Calculated properties

amorphous In-Zn oxide (In:Zn = 1:2), O atom (neighbours Zn at 1.91 Å (which has 4 O), Zn at 1.92 Å (4 O), Zn at 1.92 Å (4 O), Zn at 2.10 Å (4 O); 2.66 Å from the defect) at an O vacancy with one H 2.9 Å away (charge -1; as H on metal; the missing O was bonded to 4 Zn; the metals nearest to the vacant site are Zn at 1.5 Å, Zn at 1.6 Å, Zn at 1.8 Å, Zn at 2.3 Å and Zn at 3.2 Å) by LAK on r2SCAN geometries (remark: such values missed their lab check; a learned potential made the glass; it may ionize in a larger cell; metals trap two of the electrons, and in HSE06 such forms are almost never as stable as charge +1; the sign means little, as η is near 1) -> quadrupole coupling C_Q of ¹⁷O 1.91 MHz, field-gradient asymmetry η 0.91
Nb diffusion along the symmetric tilt grain boundary of hcp Ru with boundary plane (101̄1) and tilt axis [12̄10] by RPBE (remark: the same calculation in r2SCAN missed its lab check) -> activation energy including any defect formation (along [1-210]) 3.60 eV, activation energy including any defect formation (along [10-1-2]) 4.26 eV, activation energy in the easiest direction minus the bulk's -1.11 eV, activation energy in the easiest direction minus the bulk's, plus the segregation energy -1.49 eV
reaction Ir(C2H4)2(Cp)* → Ir(cyclo[CCHCHCHCH])(C2H4)2* + H* on Ir(211) precovered with 7.7 O per nm², cell cross-section 1.82 nm^2 by rev-vdW-DF2 (remark: this method missed its lab check on clean surfaces' barriers; it binds differently on the clean surface) -> energy of the transition state less that on the clean surface, both relative to the gas 2.69 eV
cubic Sc₂O₃ (No. 206), H–Mg complex (Hᵢ–Mg_Sc), charge-state-specific ground-state geometry by DD-r2SCAN (remark: not checked against measurements) -> lowest principal value of the elastic dipole (positive if it expands the crystal) (charge 0) -3.3 eV, middle principal value of the elastic dipole (positive if it expands the crystal) (charge 0) 0.1 eV, highest principal value of the elastic dipole (positive if it expands the crystal) (charge 0) 2.2 eV
clean monoclinic HfO₂(1̄11) surface, surface Hf atom (bonded to 6 O, and to Co of the adsorbate; 1.1 Å below the adsorbate-free surface's top heavy atom) beside intact adsorbed CoCp(CO)2, surface concentration Γ = 0.76 nm⁻² by PBEsol ΔSCF on r2SCAN+rVV10 geometries (remark: its lab check passed, but had no case like this; less sure, as electrons probably drifted into a level that the hole pulls down; less sure for a transition metal in a compound) -> core-level Hf 4f7/2 binding-energy shift (relative to the substrate's own line) 0.01 eV
first transition state along the NH₃-mediated Si–N hydrolysis pathway of an aqueous Si(CH₃)(NH₂)₂-NHSiH₃ cluster representing SiCN, 3 further explicit waters, etchant at 1 mol/L, associative path; at this point: Si-O forms and H transfer by ωB97M-V/SMD//B3LYP-D4 -> Si-N Wiberg bond order (bond to the leaving group) 0.75, intrinsic atomic orbital charge on the central Si 1.64 e, intrinsic atomic orbital charge on the leaving N -1.17 e, Si-O Wiberg bond order (forming bond) 0.32
bare monoclinic ZrO2(001), ordered monolayer of the carboxylic acid C5H10O2 (R-COOH → RCOO* + H*, R = butyl, H* on a surface anion), 3.73 molecules per nm², 1 per cell by rev-vdW-DF2 (remark: includes a rearrangement of the surface) -> number of gauche bonds in the tails 0 per cell, mean number of bonds to the surface 3 per molecule, mean bond length from the molecule's O to the surface's Zr 2.37 Å
uncovered (0001) face of cobalt, surface Co atom (bonded to 9 Co, and to Cl of the adsorbate; level with the adsorbate-free surface's top heavy atom; one of 11 alike) beside reacted SnCl4 (split into Sn (on Co) and 4 × Cl (on Co)), surface concentration Γ = 1.19 nm⁻² by r2SCAN ΔSCF on r2SCAN+rVV10 geometries (remark: its lab check passed, but had no case like this; its calibration, in a metal, may not carry over; other products may be lower; about the mean of a spin-split line) -> core-level Co 2p3/2 binding energy (from the Fermi level, calibrated to one measured line) 778.28 eV
Cu (Fm-3m), Ir-N pair (Ir on Cu's site and interstitial N), 108-site supercell, 3.16 Å apart, sharing 3 host neighbours, N beside 6 Cu by PBEsol on rescaled r2SCAN geometries (remark: not checked against measurements) -> binding energy (positive if they attract) -0.144 eV
amorphous mixed oxide of indium, gallium and zinc in the atomic proportions 2:1:3, O atom (bonded to 4 Zn; 3.62 Å from the defect) at interstitial H (charge -1; as a hydroxyl; nearest metals Zn at 2.1 Å, Zn at 2.3 Å, Zn at 2.4 Å, In at 2.5 Å and In at 2.7 Å) by r2SCAN (remark: such values missed their lab check; a learned potential made the glass; the structure isn't a minimum in HSE06; metals trap two of the electrons, and in HSE06 such forms are almost never as stable as charge +1; includes a lasting rearrangement of the glass) -> quadrupole coupling C_Q of ¹⁷O 3.02 MHz, field-gradient asymmetry η 0.77
α-cristobalite SiO2(101) with 4.9 single silanols per nm², etch step (*O)3SiF + HF(g) + H2O(g) → (*O)2SiF2 + *OH + H2O(g) (HF breaking the Si-O back bond, with H2O as the proton's relay; biaxially strained by -2%), 1.57 nm² cell by HSE06-D3(BJ)//r2SCAN+rVV10 (remark: not checked against measurements; a better way to the gas may need less) -> desorption energy of the gaseous product 0.69 eV
HfZrO₄ (No. 7), Si at the Hf position (Si_Hf), spin magnetic moments of 0 and 1 μB in charge states 0 and -1, respectively, metastable in charge state 0 by DD-r2SCAN (remark: the host also self-traps holes; such values missed their lab check) -> emission width at 0 K (hole capture at charge -1) 0.47 eV
organosilicate glass (SiCOH) with CH2 as a quarter of its bridges (modelled as Si32C16O48H32), reaction Si-C + H2S → Si-SH + H-C of one molecule with one Si-C bond, at one 1.87 Å bond picked for a low transition state, with the attacked Si bonded to 2 O and 2 C, and the leaving C to 2 H and 2 Si at angles of 109°, 110° and 111° to the bond by rev-vdW-DF2 on r2SCAN+rVV10 geometries (remark: not checked against measurements; the glass is a bond-switching model) -> energy of the molecule beside the bond before it reacts (relative to the free gas and the empty glass) -0.57 eV
SiH2Cl2 adsorbed on Si-terminated NbSi2(10-12) precovered with 13.7 Si per nm², 1.53 nm² cell by RPBE//rev-vdW-DF2 (remark: the same calculation in rev-vdW-DF2 missed its lab check on clean surfaces; the layer has a lower arrangement that the search missed) -> adsorption energy (negative if bound) 0.22 eV
O vacancy with 2 of its neighboring O swapped for 2 N, near the a-HfO₂/a-Al₂O₃ interface, 0.1 angstroms inside the Al₂O₃ (amorphous) from interface 1 by HSE06 (remark: one site in one model; this method missed its lab check) -> isotropic N-14 hyperfine coupling of the atom with the most spin (charge state +3) 35.4 MHz
α-Al₂O₃, Si–Hf complex (Si_Al–Hf_Al), charge-state-specific ground-state geometry by HSE06 (remark: the pair may not be bound; its two charges lie on unlike sites or axes; not checked against measurements) -> transition level above valence band (+2/0) 5.50 eV, pressure coefficient of the transition level's height above the valence band (+2/0) 25 meV/GPa, pressure coefficient of the transition level's depth below the conduction band (+2/0) 26 meV/GPa
dissociation of adsorbed Ta(CH₃)(NH₃)Cl₂ to adsorbed Ta(CH₃)Cl₂ and NH₃ on N-terminated ε-TaN(101̄1) by optB88-vdW//rev-vdW-DF2 (remark: the same calculation in rev-vdW-DF2 missed its lab check; no saddle was found on the path) -> energy of the proposed path's top above the adsorbed reactant 0.54 eV
clean Au(111) single-crystal surface, ordered monolayer of the amine C8H19N (R-NH2 → RNH2*, R = octyl), coverage 5.49 molecules nm⁻², 2 per surface cell by rev-vdW-DF2 (remark: this kind of calculation missed its lab check; such tilts were far too large; without the herringbone reconstruction; not every molecule is bonded to the surface) -> mean tilt of the tails from the surface normal 27 degrees
GaN(0001) with an Cl to top-Ga ratio of 3:4, recoil ejection of Cl from the surface, 4.642 eV primary knock-on atom Cl in the topmost position, 1 Cl–Ga bond to the slab, directed along the normal toward vacuum, 1.05 nm² cell, 0 K, one simulation by r2SCAN molecular dynamics -> magnetic moment within the Cl's atomic spheres (at 10.46 fs) 0.00 μB, magnetic moment within the Cl's atomic spheres (at 23.32 fs) 0.00 μB, magnetic moment within the Cl's atomic spheres (at 38.99 fs) 0.00 μB, magnetic moment within the Cl's atomic spheres (at 55.83 fs) 0.00 μB, magnetic moment within the Cl's atomic spheres (at 75.48 fs) 0.39 μB
amorphous In-Ga oxide (In:Ga = 1:5), O atom (neighbours Ga at 1.80 Å (which has 4 O), Ga at 1.82 Å (3 O); 2.64 Å from the defect) at an O vacancy (charge 0; the missing O was bonded to 1 In and 2 Ga; nearest metals Ga at 1.3 Å, Ga at 1.8 Å, In at 2.4 Å, Ga at 3.3 Å and Ga at 3.6 Å), 1 eV broadening, energy scale calibrated to ZnO's measured peak by r2SCAN with a full core hole (remark: such values missed their lab check; a learned potential made the glass) -> peak energy of the O K-edge absorption (5th of 5 peaks) 544.6 eV
NiSi₂ (No. 225), Be diffusing by the vacancy mechanism, substitutional on the Si site, paired with V_Si by r2SCAN (remark: not checked against measurements; an upper bound; activation energies built on it missed their lab check) -> migration barrier (in all three dimensions) 1.55 eV, top of the highest hop in which the guest moves (above the lowest guest-vacancy pair) 1.38 eV
gas-phase dissociative ionization e⁻ + ScCl2(NMe2) → ScCl(NMe2)⁺ + Cl + 2 e⁻ by CCSD(T)//ωB97X-D3(BJ) (remark: not checked against measurements) -> thermochemical threshold energy at 0 K 11.48 eV
diffusion of the pair of substitutional Ge and a vacancy on Ni sites along the Σ5 (310)[001] symmetric tilt grain boundary in CsCl-type NiAl by r2SCAN (remark: not checked against measurements; a path might leave an antisite behind; a lower path may exist) -> migration barrier (along [1-30]) 4.11 eV, migration barrier in the easiest direction minus the bulk's -1.70 eV, migration barrier in the easiest direction minus the bulk's, plus the segregation energy -3.64 eV
InAlP₂ (No. 115), Pb at the In position (Pb_In) by DD-RSH-CAM (remark: this method missed its lab check on levels) -> zero phonon line (hole capture at charge 0) 1.63 eV, relaxation energy (hole capture at charge 0) 0.25 eV, mean phonon energy (hole capture at charge 0) 37 meV, lower bound on the Huang Rhys factor (hole capture at charge 0) 6.8, classical barrier to nonradiative capture (hole capture at charge 0) 1.87 eV, emission peak if radiative (hole capture at charge 0) 1.37 eV
bare CoSi2(111), ending in a Si-Co-Si trilayer, ordered monolayer of the carboxylic acid C5H10O2 (R-COOH → RCOO* + ½ H2, R = butyl), coverage 5.47 molecules nm⁻², 2 per surface cell by BEEF-vdW on rev-vdW-DF2 geometries (remark: not checked against measurements; includes a rearrangement of the surface) -> reaction energy per molecule (from the uncoated surface and the gas, negative if favourable) -0.52 eV
diamond(100)-(2×1), with one H on each dimer atom, etch step (*C)2(*CH)CH + I(g) → (*C)2(*CH)C• + HI(g) (I• taking H), 1.01 nm² cell by r2SCAN+rVV10 (remark: not checked against measurements; without the halogen atom's spin-orbit coupling) -> reaction energy (from the separated reactants to the separated products) 1.15 eV
Mo (Im-3m), randomly placed Pd atoms on Mo sites, 12.0 per 100 lattice sites by LDA on PBEsol geometries -> density of states at the Fermi level 0.76 states/(eV atom)
tetragonal P42/nmc Hf₀.₅Zr₀.₅O₂ with Al and V substituting 9.38% and 9.38% of the cations, respectively, zero stress, one Hf₁₃Zr₁₃Al₃V₃O₆₄ special quasirandom structure (SQS) by r2SCAN+rVV10 (remark: not checked against measurements; the tetragonal cell is distorted, and is tetragonal only on average) -> theoretical band gap (counting any defect levels) 2.45 eV
BiSbTe₃ (No. 10), F interstitial (Fᵢ), ordered alloy by HSE06 -> distance from the F atom to its nearest neighbour, Sb (charge +1) 2.09 Å, distance from the F atom to its nearest neighbour, Bi (charge -1) 2.47 Å
a 4-atom Co cluster on bare rutile TiO2(110), lowest form found, unreacted with the surface by rev-vdW-DF2 (remark: the same calculation in r2SCAN+rVV10 missed its lab check; another search's cluster is lower in this method; depends on the slab's thickness) -> energy per atom relative to the bulk metal 1.80 eV, binding energy per atom against free atoms (positive if bound) 3.37 eV
β-Ga₂O₃ (C2/m) with substitutional Mn_Ga at a concentration of 3.2×10²¹ cm⁻³ (8.33% of Ga sites), neutral dopant in a periodic supercell, site coordinated by 6 O, undoped r2SCAN lattice parameters, C_s site symmetry, without SOC by HSE06 on r2SCAN geometries (remark: not checked against measurements; another form is close in energy, and other methods may prefer it) -> share of the conduction band edge on Mn 2.2 %, spin splitting of the conduction band edge (minority minus majority) 0.025 eV
4H-SiC (P63mc), C on Si's site next to vanadium (V, which isn't a vacancy) on Si's site, 4H polytype, charge 0, spin 1/2, on the quasi-cubic site of Si and the quasi-cubic site of Si, about C1 symmetry, nucleus: Si with 4 C at 1.87 to 1.89 Å, 3.15 Å from the atom with the most spin by HSE06 (remark: the isotropic part lacks core polarization) -> isotropic ²⁹Si hyperfine coupling a -23.0 MHz, axial ²⁹Si hyperfine coupling b (A∥ = a + 2b) -1.84 MHz